Compound, Space group, System, Theory, Remark, Substitutional energy [eV]
L21 MnCo₂Si, -, "Nb_Si, site fraction 1/8", r²SCAN+rVV10, -, 1.8
GeS₂, P4₂/nmc, "Se_S, site fraction 1/16", r²SCAN+D3(BJ), -, 0.3
Ag₃VSSe₃, R3m, "Cl_S, site fraction 1/4", PBEsol, -, 0.2
2Ha-TaSe₂, -, "Nb_Ta, site fraction 1/8", LDA, doubtful: it includes the strain energy of another functional's geometry, -0.1
NiTa2O6, P42/mnm, "V substituting for Ni, 1 in 4", r2SCAN, -, -2.5
TlHgAsS₃, Cmce, "Ag_Hg, site fraction 1/4", HSE06, doubtful: it includes the strain energy of another functional's geometry, 1.0
CuBC4N4, P-43m, "Sb substituting for Cu, 1 in 4", PET-OMat-S (machine-learned potential), -, 2.7
Cd₄Zn₂Se₅Te, P3m1, "Br_Se (site 2 of 5), site fraction 1/15", SG4, -, 0.7
InGaBAs₃, Imm2, "P_As (next to 2 B), site fraction 1/15", PBEsol, -, -0.2
Sc₂In₃AlN₆, P31m, "P_N (next to 3 In and 1 Sc), site fraction 1/18", PBEsol, -, 1.5
ZrTiSi₂O₈, Cm, "Nb_Ti, site fraction 1/4", r2SCAN, -, 2.0
MgScPd4Ga2, P4/mmm, "Ag substituting for Pd, 1 in 16", r²SCAN+rVV10, doubtful: it includes the strain energy of another functional's geometry, 1.2